r²SCAN+rVV10 predicts that NaInGeTe4 (I-4) has a mean electron mass of 0.40 electron masses.
r²SCAN+rVV10 gives Sb2AsS2 (C2/m) a mean electron mass of 0.22 electron masses.
r2SCAN meta-GGA gives YAuO3 (P2_1/m) a mean electron mass of 1.20 electron masses.
r2SCAN meta-GGA gives Tl3AgMo2O8 (P-3m1) a mean electron mass of 2.10 electron masses.
r²SCAN+rVV10 gives KAu3Te2 (P-3m1) a mean electron mass of 0.58 electron masses.
r²SCAN+U gives Ni3Mn3Te2O16 (Cm) a mean electron mass of 2.70 electron masses.
r²SCAN+rVV10 predicts that AgPuTe2 (P-42_1m) has a mean electron mass of 4.40 electron masses.
r2SCAN meta-GGA predicts that half-Heusler HfRhAs has a mean electron mass of 0.29 electron masses.
r2SCAN meta-GGA predicts that YGeS3 (P21/c) has a mean electron mass of 1.80 electron masses.
r²SCAN+U+rVV10 gives CoC4O4·4H2O (C2/c) a mean electron mass of 3.90 electron masses.
r²SCAN+U gives V2O3F (Imma) a mean electron mass of 1.30 electron masses.
r2SCAN meta-GGA predicts that BiMgO(PO4) (P2_1/c) has a mean electron mass of 1.40 electron masses.
r2SCAN meta-GGA predicts that 2H-LiNbSe2 (P63/mmc) has a mean electron mass of 0.60 electron masses.
r2SCAN meta-GGA predicts that BaSmCuS3 (Cmcm) has a mean electron mass of 0.60 electron masses.
r²SCAN+rVV10 predicts that K6ZnS4 (P6_3mc) has a mean electron mass of 0.44 electron masses.
r2SCAN meta-GGA gives Cs2Zn4V4O15 (C2/c) a mean electron mass of 18.00 electron masses.
r²SCAN+rVV10 predicts that PdIBr4 (P-1) has a mean electron mass of 1.70 electron masses.
r²SCAN+rVV10 predicts that Cs2LiAs (Cmcm) has a mean electron mass of 0.24 electron masses.
r²SCAN+rVV10 gives RbCuGa2Br8 (P-3) a mean electron mass of 0.38 electron masses.
r²SCAN+U predicts that Cs2USeBr5 (I4mm) has a mean electron mass of 6.60 electron masses.
r²SCAN+rVV10 predicts that GeNF (Cmc2_1) has a mean electron mass of 0.36 electron masses.
r2SCAN meta-GGA gives CuCd2(AsO4)2 (P-1) a mean electron mass of 30.00 electron masses.
r2SCAN meta-GGA predicts that Ba2ZnF6 (I4/mmm) has a mean electron mass of 0.61 electron masses.
r²SCAN+rVV10 predicts that AgAsSe2 (R-3) has a mean electron mass of 0.74 electron masses.
r2SCAN meta-GGA gives Sr6YRh(BO3)6 (R-3) a mean electron mass of 9.40 electron masses.
r2SCAN meta-GGA gives RhAsO4 (I4_1md) a mean electron mass of 0.64 electron masses.
r²SCAN+rVV10 gives Al2SbSe4 (P4/nnc) a mean electron mass of 1.40 electron masses.
r2SCAN meta-GGA predicts that RbNaZn2F6 (P4/mmm) has a mean electron mass of 0.46 electron masses.
r2SCAN meta-GGA predicts that SrPdV2O8 (P-3m1) has a mean electron mass of 10.00 electron masses.
r2SCAN meta-GGA predicts that chopinite Mg3(PO4)2 has a mean electron mass of 0.46 electron masses.
r2SCAN meta-GGA gives Sr3Al2(SeO3)6 (R-3c) a mean electron mass of 1.70 electron masses.
r²SCAN+rVV10 predicts that Cs2Na2TiTe4 (C222) has a mean electron mass of 5.20 electron masses.